Simulation summary

| Formula | Space group | Theory | Result |
|---|---|---|---|
| Cu1 Ge2 In1 P4 | I-42m, tetragonal | DFT-r2SCAN | calculated density 4.50 g/cc; energy above the convex hull of competing phases 39 meV/atom; energy of cohesion 3.61 eV/atom |
| Fe1 Ge1 Se2 | Pmn2_1, orthorhombic | DFT-r2SCAN | calculated density 4.91 g/cc; energy above the convex hull of competing phases 52 meV/atom; energy of cohesion 3.67 eV/atom |
| α-NaFeO2-type SrHfN2 | - | DFT-r2SCAN | calculated density 8.56 g/cc; energy above the convex hull of competing phases 17 meV/atom; energy of cohesion 6.03 eV/atom |
| I2 Nb2 Si1 | P-3m1, trigonal | r2SCAN+rVV10 | calculated density 6.09 g/cc; energy of cohesion 4.68 eV/atom; total density of states (TDOS) at EF 0.243 per eV per atom |